Calculated properties

With r2SCAN meta-GGA, we obtain for LiErS2 (space group P63mc) a mean atomic volume of 20.1 Å³ per atom.